We ran r2SCAN on CdLi2S4Sn (No. 121) and found that its hole mass (harmonic mean over directions) is 0.655 m_e.
When Ga2BP3 (Cmc21) is calculated with r2SCAN, the hole mass (harmonic mean over directions) is 0.306 m_e, the highest zone-centre vibration of the computed cell is 697.5 cm⁻¹ and the energy of mixing from GaP and BP in the P63mc structure is 91.21 meV/atom.
We ran rVV10 on PdSe3Sn (No. 12) and found that its hole mass (harmonic mean over directions) is 1.327 m_e, its shear modulus (Hill average) is 11.94 GPa, its Young's modulus (Hill average) is 31.70 GPa and its Poisson's ratio (Hill average) is 0.327.
We ran r2SCAN on SrCaSF2 (P4/mmm) (2 + 2 superlattice) and found that its hole mass (harmonic mean over directions) is 0.953 m_e.